First-principles data

Task: estimate the DFT-r2SCAN result for O8Pt3Zn2 (#12).
Answer: average ħω_LO 46 meV

Q: What does r2SCAN+rVV10 and r2SCAN give for BaNbS6Ta (#143)?
A: The average ħω_LO is 24 meV.